DFT results

| Crystal | Space group | Case | Method | Remark | Result |
|---|---|---|---|---|---|
| tetragonal (P42/nmc) HfO2 co-doped with 9.38 at.% Ga and 9.38 at.% V (cation basis) | - | stress-free, one quasi-random Hf26Ga3V3O64 cell | DFT-LDA | the same calculation in r2SCAN+rVV10 missed its lab check; the tetragonal cell is distorted, and is tetragonal only on average | εr^S (static, mean) 30.4; lowest principal static dielectric constant at constant strain 18.8; intermediate principal static dielectric constant at constant strain 30.3; highest principal static relative permittivity at constant strain 42.0 |
| Ge-doped t-Hf0.75Zr0.25O2 (P42/nmc, 3.12% Ge on cation sites) | - | stress-free, one quasi-random Hf23Zr8GeO64 cell | DFT (PBEsol) | not checked against measurements | average high-frequency dielectric constant ε∞ 5.26 |
| Mo(CH2CHCH2)4 + SiH4 → Mo(CH2CHCH2)3(SiH3) + CH3CHCH2 (silylation, gas phase) | - | - | ωB97X-D3(BJ) | - | d(Mo–Si) of the new bond in the first product 2.53 Å; Mayer bond order between the newly bonded Mo and Si atoms in the first product 0.78; Mo Hirshfeld charge (first product) 0.45 e; d(H–C) of the new bond in the second product 1.10 Å; Mayer bond order of the new H-C bond in the second product 0.96 |
| reaction Mo(CH2CHCH2)Cp(CO)2* + H* → MoCp(CO)2* + CH3CHCH2* on Mo(321) | - | - | harmonic transition-state theory on RPBE//rev-vdW-DF2 | the saddle is only one stage's, and another may be higher; the barrier may be far too high, as the path may not begin at the reactant's lowest pose; DFT didn't follow the whole path | log10 kb (s⁻¹ per site, unit coverages) at 300 °C -2.1 |
| β-Si3N4(0001) with 6.0 OH/nm² and 6.0 NH/nm² | - | band of the antisymmetric Si-C stretch of CH3 bonded to Si (mixed with the rock of CH3 bonded to Si; one mode per cell) at the reacting site after the step O-H* + SiMe3(NMe2) → O-SiMe3* + HNMe2, 1.5 nm² cell | DFT (PBEsol) | not checked against measurements; the product may have lower forms; rough, from few k-points | IR intensity per cell summed over both in-plane directions 2.6 km/mol |
| In-P bond breaking by H2SO4(aq) in InP modeled as an In(OH)2(H2O)-PH2 cluster | - | 3 further explicit waters, etchant at 1 mol/L, its parts already together, a path on which the metal first binds the new group | ωB97M-V/SMD//B3LYP-D4 | this method missed its lab check; the metal has fewer neighbors than in many solids, so may react far more easily than its film; the metal may hold too few waters; ωB97M-V's barriers on metals are below measured ones | gas-phase ΔEel part of the activation Gibbs energy at 25 °C 209.0 kJ/mol; continuum solvation component of the Gibbs free energy barrier at 25 °C -106.1 kJ/mol; zero-point vibrational energy (ZPVE) contribution to the Gibbs energy of activation at 25 °C -16.1 kJ/mol; thermal contribution to the activation enthalpy (excluding zero-point energy) at 25 °C -1.7 kJ/mol; entropy correction (-TΔS) to the Gibbs activation energy at 25 °C 2.6 kJ/mol |
| bare NiSi(010), in the setting Pnma, whose b is the shortest axis | - | C atom (bonded to 2 H, N and C; one of 4 alike) of intact adsorbed Zr(NEtMe)4, coverage 0.44 per nm² | r2SCAN on r2SCAN+rVV10 geometries | the thin slab distorts; the surface is metastable, as it has a lower form; partly dissociated, with a bond stretched by over 18% | net Bader charge of the carbon atom in the ground state 0.35 e; full span of initial-state C 1s XPS shifts within the set of like atoms (highest − lowest) 0.55 eV |
| WF6 adsorption on AlN(10-10) bearing Al–NH2 and N–H terminations, one per top atom | - | coverage 1.08 per nm², reacted: split into WNH2F5 (with NH2 from the surface, on N) and F (on Al), 1 W-F bond opened | RPBE-D3//r2SCAN+rVV10 | not checked against measurements; other products may be lower | adsorption energy of the reacted state relative to the gas-phase molecule (negative if exothermic) -1.57 eV |
| initially bare Al(110), then modified (added F: 2.2 per nm²) | - | recoil ejection of AlF from the surface, kick along the outward normal to the group AlF as a whole, which has 7 Al-Al bonds to the surface and whose Al lies 1.67 Å below the highest atom, 0.90 nm² cell at 0 K, one trajectory after a recoil of 2.483 eV | r2SCAN molecular dynamics | - | sum of the sphere-projected local magnetic moments on the AlF at 16.58 fs 0.00 μB; sum of the sphere-projected local magnetic moments on the AlF at 35.56 fs 0.00 μB; sum of the sphere-projected local magnetic moments on the AlF at 58.45 fs 0.00 μB; sum of the sphere-projected local magnetic moments on the AlF at 84.6 fs 0.00 μB; sum of the sphere-projected local magnetic moments on the AlF at 120.56 fs 0.00 μB; sum of the sphere-projected local magnetic moments on the AlF at 166.33 fs 0.00 μB |
| Ge_2Si≡Ge• defect near the interface of SiO2 on unstrained Si0.25Ge0.75(001) | - | 0.5 Å into the Si0.25Ge0.75 from interface 2, total charge 0, reaction: Ge-H + H2O → Ge-OH + H2 | HSE06 + transition-state theory with a kT/h prefactor | one path at one site in one model; not checked against measurements | log10(k_forward [s⁻¹]), ZPE included, at 125 °C -10.1; log10(k_forward [s⁻¹]), ZPE included, at 400 °C -0.5 |
| amorphous Si2N2O with 1.7 NH2, 3.4 OH and 3.4 NH per nm² | - | etch step (*NH)(*O)SiF2 + HF(g) + HF(g) → (*NH)SiF3 + *OH + HF(g) (HF breaking the Si-O back bond, with a second HF as the proton's relay; once the site has reacted with 1 HF), at the Si that starts bonded to F at 1.58, F at 1.60, O at 1.62 and N at 1.68 Å, whose 1.62 Å bond breaks, 1.18 nm² cell | rev-vdW-DF2//r2SCAN+rVV10 | not checked against measurements; one patch of a glass that a learned potential made; one site of one small amorphous model; the surface is metastable, as it has a lower form | reaction energy from separated reactants to separated products at the most favorable site found -0.73 eV |
| short-circuited Mo(110)/Hf0.5Zr0.5O2(001)/Mo(110) capacitor with a polar Pca2_1 film | - | 8 cation planes thick, ordered alloy, bcc Mo strained to fit the film, abrupt single-domain model, polarization counted from cubic fluorite, with Ti in place of the metal of the electrode's first plane at its top interface, polarized toward the top interface | RPBE on r2SCAN+rVV10 geometries | not checked against measurements; a band edge is near the Fermi level in r2SCAN+rVV10, so carriers may spill into the film; electrons in the film probably pin an interface's barrier | ΔSBH_n (top interface, relative to unmodified) -1.05 eV |
| cubic boron arsenide | F-43m, cubic | vacancy on the arsenic sublattice adjacent to interstitial hydrogen, charge +1, C3v symmetry, local vibrational mode: the 3rd highest of 3 found about its light atoms, mostly of atoms other than the defect's H, in a phonon gap | RPBE at r2SCAN's lattice | its lab check passed, but had no case like this | harmonic vibrational frequency (64-site supercell, single k-point) 489 cm⁻¹ |
| antipolar Pbca ZrO2 co-doped with 6.25% La on the cation sublattice and 3.12% Cl on the anion sublattice | - | stress-free, one quasi-random Zr30La2O62Cl2 cell | r2SCAN+rVV10 | - | CN_eff(Cl) 3.3; average length of bonds to Cl 2.569 Å |
| c-boron nitride | - | beryllium substitutional on boron adjacent to a sulfur substitutional on nitrogen, charge 0 | DFT (r2SCAN) | such values missed their lab check, which had only other elements | B 1s core-electron binding energy shift ΔCEBE referenced to defect-free bulk (initial-state model, mean of 3 atoms at a distance of 2.3 Å from the defect centre) -0.02 eV; B 1s core-electron binding energy shift ΔCEBE referenced to defect-free bulk (initial-state model, mean of 5 atoms at a distance of 2.7 Å from the defect centre) -0.08 eV; B 1s core-electron binding energy shift ΔCEBE referenced to defect-free bulk (initial-state model, mean of 3 atoms at a distance of 3.1 Å from the defect centre) -0.19 eV; B 1s core-electron binding energy shift ΔCEBE referenced to defect-free bulk (initial-state model, mean of 2 atoms at a distance of 3.9 Å from the defect centre) 0.25 eV |
| orthorhombic Hf0.5Zr0.5O2 between TiN(111) electrodes | - | O atom (bonded to 2 Hf at 2.06 to 2.11 Å and 1 Zr at 2.07 Å; 2.4 Å from the defect's centre; 3.6 Å into the orthorhombic Hf0.5Zr0.5O2 from the electrode's outer plane that the polarization points away from) at F on O's site (1.4 Å outside the electrode's outer plane that the polarization points away from) in a stack | PBEsol ΔSCF on r2SCAN geometries | atoms' shifts narrowly missed their lab check; one small model of the interface; atoms move off their sites; the stack's own moments are left out | O 1s core-level shift (CLS) referenced to the same atom in the defect-free cell -0.10 eV; initial-state component of the O 1s CLS vs. the same atom in the defect-free cell -0.20 eV; core-hole screening contribution to the O 1s shift with respect to the same atom in the absence of the defect 0.10 eV |
| Ti2AlC | P63/mmc | Cl trapped at a vacancy of Al | PBEsol on rescaled r2SCAN geometries | not checked against measurements | log₁₀ cv for 50% Cl trapping at 100 °C (cv in vacancies per host atom) -50.0; log₁₀ cv for 50% Cl trapping at 400 °C (cv in vacancies per host atom) -28.4; log₁₀ cv for 50% Cl trapping at 800 °C (cv in vacancies per host atom) -18.4 |
| interstitial hydrogen near the interfaces of SiO2 with the two polar faces of 4H-SiC (model 3) | - | 1.7 Å into the 4H-SiC from interface 1, the Si face, (0001), of 4H-SiC against SiO2, bonded to 1 C at charge +1, bonded to 3 Si at charge -1 | hybrid DFT (HSE06) | one site in one model; this method missed its lab check | effective correlation energy U_eff at charge state 0 -0.99 eV |
| monoclinic zirconium dioxide | - | nitrogen substitutional on oxygen, on the O site with 4 Zr neighbours at a mean 2.21 Å, net spin 1 μB at charge 0 and 0 μB at charge -1, in a metastable form at charge 0 | DFT (r2SCAN) | one charge is never the lowest (negative U); from an extrapolated curve; such values missed their lab check | relaxation energy in charge state 0, from the equilibrium geometry of charge state -1 0.90 eV; dimensionless Huang–Rhys coupling constant S for the defect relaxing in charge state 0 from its charge -1 geometry 22 |
| diamond-cubic Ge | Fd-3m | N on Ge's site next to Sn on Ge's site, net spin 1 μB at charge 0 and 0 μB at charge -1 | HISS | such values missed their lab check | relaxation energy in charge state 0, from the equilibrium geometry of charge state -1 0.33 eV; relaxation energy in charge state -1, from the equilibrium geometry of charge state 0 0.41 eV |
| Mn substituting for Mo at the coincidence interface of tetragonal MoSi2(110) with β-Si3N4(0001) | - | one solute atom per 0.53 nm², matched at 3:1 surface cells, rotated by 29.9°, Si3N4 strained by 3.1% and 2.8% | RPBE | the same calculation in r2SCAN missed its lab check; an idealized interface, with no sites tried inside the Si3N4; the fracture surfaces are metastable | Δ(2γ_int) per solute atom in the Rice-Wang model, solute on the MoSi2 fracture surface (negative = embrittling) 0.70 eV |
| gallium zinc oxide (amorphous, 1 Ga per 1 Zn) | - | 12 non-hydroxyl O atoms (those within 4 Å of the defect) at interstitial H (charge +1; as a hydroxyl; nearest metals Ga at 2.4 Å, Zn at 2.7 Å, Ga at 2.8 Å, Zn at 2.8 Å and Ga at 3.4 Å) | DFT (r2SCAN) | not checked against measurements; a learned potential made the glass; without the cell's charged background, about 0.2 eV higher per unit of positive charge | mean initial-state O 1s core-level shift (CLS) in binding energy vs. the same atoms without the defect 0.17 eV |
| 4-atom Pd cluster on α-cristobalite SiO2(101) at 4.9 F nm⁻² | - | lowest form found, unreacted with the surface | r2SCAN+rVV10 | this method missed its lab check; an atom lies within the surface | binding energy per atom relative to isolated adatoms (positive = bound) 1.18 eV; single-atom removal energy, referenced to an isolated adatom on the surface 2.49 eV |
| O interstitial near the o-Hf0.5Zr0.5O2(100)/a-Al2O3 interface | - | 0.6 Å into the orthorhombic Hf0.5Zr0.5O2 from interface 1, bonded to 1 Al + 1 Hf + 1 O + 1 Zr at charge +2, bonded to 1 Al + 1 Hf + 1 Zr at charge -2 | hybrid DFT (HSE06) | one site in one model; a metastable level; this method missed its lab check; includes rebonding | optical (+1 → 0) transition level above the o-Hf0.5Zr0.5O2 VBM 2.81 eV; ionic relaxation energy in charge state 0 after a vertical transition from charge state +1 1.87 eV; ΔQ between the relaxed geometries of charge states +1 and 0 17.4 amu^½ Å |